First-principles data

Crystal, Space group, Theory, ΔEf [eV atom⁻¹]
Ac3AgHg2, Cmmm, r2SCAN, -0.47